Computed values

(100)-oriented β-ZrF4 surface, top Zr atom (originally bonded to 6 F) carrying 2 acac (the surface has 2 F fewer), 1.54 nm² surface cell by r²SCAN+rVV10 (remark: crowded by its periodic images) → QTAIM charge of the Zr atom 2.87 e, total net charge on the ligands (Bader) -1.10 e, displacement of the Zr atom toward the vacuum -0.02 Å, shortest bond distance from the Zr atom to the surface 2.08 Å, no. of Zr-surface bonds left 5